Computed values

r²SCAN on r²SCAN+rVV10 geometries gives an N atom (in C2H6N; bonded to 2 C, and to Hf of the surface) of the adsorbed product of the step Ta(NMe2)5 → Ta(NMe2)4* + NMe2* on bare monoclinic HfO2(-111) (coverage 0.76 per nm²) (remark: the product may have lower forms) a ground-state QTAIM charge of N of -1.29 e, a QTAIM charge of N in the presence of the core hole, including the hole's charge of -1.19 e and a core-hole-induced increase in the adsorbate's Bader electron count (overestimates CT) of 0.28. r2SCAN meta-GGA gives Zn on Al's site next to Zr on Al's site in wurtzite AlN (space group P63mc) (charge 0, atom: N with 2 Al at 1.86 Å, 1 Zr at 2.01 Å and 1 Zn at 2.06 Å, 2.0 Å from the defect) a N Bader charge q (ground state) of -2.03 e and a Bader charge difference Δq of N (defective minus pristine crystal) of 0.38 e. r²SCAN on r²SCAN+rVV10 geometries gives a surface N atom (bonded to 2 H and 3 Ti; donating an H bond to Cl, donating an H bond to N; 0.2 Å above the adsorbate-free surface's top heavy atom) beside intact adsorbed AlMe2Cl on fully NH-covered TiN(111), with NH on the N sites that continue the bulk lattice (areal coverage of 1.08 per square nanometer) (remark: an idealized termination; a bond of the surface opens) a ground-state QTAIM charge of N of -1.50 e and a QTAIM charge of N in the presence of the core hole, including the hole's charge of -1.39 e.